First-principles data

MnP-type RhAs; DFT-PBEsol; mass density: 9.65 g cm⁻³; energy relative to competing phases: -8 meV/atom; Fermi-level density of states: 0.47 per eV per atom [expt.: density = 9.72 g/cm³ (cherepanovite)]